First-principles data

1. RhCu2Zn6 (space group C2/m): r²SCAN shear modulus μ 44.0 GPa, Young's modulus E 119 GPa, lateral contraction ratio ν 0.35, crystallographic density Dx 8.72 g/cm3, bulk modulus (K) 129 GPa, universal anisotropic index 2.3
2. Ir2YGeSi (space group #129): r²SCAN shear modulus μ 67.4 GPa, Young's modulus E 180 GPa, lateral contraction ratio ν 0.34, crystallographic density Dx 11.2 g/cm3, bulk modulus (K) 186 GPa, universal anisotropic index 0.03
3. InAsS3 (space group #62): r²SCAN+rVV10 shear modulus μ 15.0 GPa, Young's modulus E 38.2 GPa, lateral contraction ratio ν 0.27, crystallographic density Dx 4.11 g/cm3, bulk modulus (K) 21.9 GPa, universal anisotropic index 2.5
4. C12H12CoN4O4 (space group C2/c): r²SCAN+rVV10 shear modulus μ 5.6 GPa, Young's modulus E 15.1 GPa, lateral contraction ratio ν 0.35, crystallographic density Dx 1.76 g/cm3, bulk modulus (K) 15.3 GPa, universal anisotropic index 5.2
5. Ga4IrRu3 (space group #47): r²SCAN shear modulus μ 103 GPa, Young's modulus E 269 GPa, lateral contraction ratio ν 0.31, crystallographic density Dx 11.9 g/cm3, bulk modulus (K) 231 GPa, universal anisotropic index 0.09
6. Ba2TeSe (space group P4/mmm): r²SCAN+rVV10 shear modulus μ 20.8 GPa, Young's modulus E 52.2 GPa, lateral contraction ratio ν 0.26, crystallographic density Dx 5.02 g/cm3, bulk modulus (K) 35.8 GPa, universal anisotropic index 1.3
7. GaHfPd2 (space group #194): r²SCAN shear modulus μ 57.0 GPa, Young's modulus E 154 GPa, lateral contraction ratio ν 0.35, crystallographic density Dx 11.4 g/cm3, bulk modulus (K) 168 GPa, universal anisotropic index 0.29
8. Rh5Mg2B4 (space group #69): r²SCAN shear modulus μ 78.0 GPa, Young's modulus E 204 GPa, lateral contraction ratio ν 0.31, crystallographic density Dx 7.14 g/cm3, bulk modulus (K) 176 GPa, universal anisotropic index 0.56
9. MoBa2O4 (space group #71): r²SCAN+U shear modulus μ 59.8 GPa, Young's modulus E 154 GPa, lateral contraction ratio ν 0.29, crystallographic density Dx 6.52 g/cm3, bulk modulus (K) 121 GPa, universal anisotropic index 0.43
10. Ca2NiGe3 (space group Fmmm): r²SCAN shear modulus μ 43.0 GPa, Young's modulus E 106 GPa, lateral contraction ratio ν 0.23, crystallographic density Dx 4.68 g/cm3, bulk modulus (K) 61.4 GPa, universal anisotropic index 0.70
11. Al5Zr3 (space group #63): r²SCAN shear modulus μ 61.5 GPa, Young's modulus E 156 GPa, lateral contraction ratio ν 0.27, crystallographic density Dx 4.63 g/cm3, bulk modulus (K) 112 GPa, universal anisotropic index 0.13
12. Y8GeAs3Te4 (space group #166): r²SCAN+rVV10 shear modulus μ 47.3 GPa, Young's modulus E 117 GPa, lateral contraction ratio ν 0.23, crystallographic density Dx 5.88 g/cm3, bulk modulus (K) 73.2 GPa, universal anisotropic index 0.88